Calculated properties

Compound, Space group, Case, Functional, Remark, Result
rhombohedral Bi1 Sb1 Se2 Te1, R3m, "two-dimensional (2D) nanosheet, 2L", DFT (LDA), -, ionization energy 5.64 eV
Mg2Ag5Cu, Pbam, "Au substituting for Mg, 1 in 8", hybrid DFT (HSE06), -, substitution energy 0.32 eV
BeCN2, I-42d, "(110) surface, 13.6 Å film", hybrid DFT (HSE06), -, electron affinity 1.66 eV
orthorhombic In1 S1 Te1, Cmcm, "(110)-oriented surface, 11.3 Å thick", mBEEF, -, density of states within about 0.2 eV of the Fermi level 0.221 states/eV per atom
rhombohedral In1 Se2 Y1, R3m, "(11-20)-oriented surface, 4.0 Å thick", EV93, -, ionization energy 4.94 eV
tetragonal ordered Zr3In0.75Ga0.25, P4/mmm, "neutral V(In) (site 1 of 2), 32-atom simulation cell", DFT (r2SCAN), -, density of states within about 0.4 eV of the Fermi level 0.939 states/eV per atom
rock-salt ScN, Fm-3m, "neutral N interstitial, 32-atom cell", DFT-PBEsol, "doubtful: a missing or small moment may come from starting with too little spin, or none", density of states within about 0.4 eV of the Fermi level 0.158 states/eV per atom
NiAs-type AlAs, P63/mmc, "Fe(Al), on 1 of 18 sublattice sites", DFT (r2SCAN), -, lattice constant a 3.759 Å; lattice constant c 5.880 Å; mean distance from the doped site to its 6 nearest neighbours 2.613 Å; change in volume per atom -0.460 %
Li2CuSn2, -, "(001) film, about 10 Å thick, with Zn for the outermost Li", hybrid DFT (HSE06), -, work function 4.38 eV
rhombohedral ordered Hf0.25Zr0.75Se2, R-3m, "two-dimensional (2D) nanosheet, 2L", HSE06+D3, -, ionization energy 6.14 eV
Fe5Ni7, C2/m, "(100) surface, 5.3 Å film", hybrid DFT (HSE06), -, work function 4.45 eV
tetragonal Au5 Sc1 Y4, P4/mmm, "(110)-oriented surface, 4.9 Å thick", DFT (r2SCAN), -, mean distance to the nearest neighbour 2.851 Å; distance between the film's outermost nuclei 2.575 Å; shortest distance between two atoms 2.710 Å
hexagonal Al5 V1, P6322, "(10-10)-oriented surface, 4.2 Å thick", r2SCAN+D3(BJ), -, density of states within about 0.2 eV of the Fermi level 0.491 states/eV per atom; largest spin moment on one atom 2.449 μB
LiMnPO5, P-1, "neutral Mn vacancy (site 2 of 2), 32-atom cell, from the pure elements", DFT-PBEsol, -, formation energy 7.97 eV
tetragonal Al5 Ni2 Pt2 Ru1, P4mm, "(110)-oriented surface, 4.2 Å thick", DFT-PBEsol, -, surface energy 1.78 J/m2
Co2PdNi6, C2/m, -, DFT-PBEsol, -, density of states within about 0.2 eV of the Fermi level 1.233 states/eV per atom; spin polarisation near the Fermi level -73.51 %; shear modulus (Hill average) 104.9 GPa; Young's modulus (Hill average) 272.6 GPa; largest spin moment on one atom 1.810 μB; Poisson's ratio (Hill average) 0.299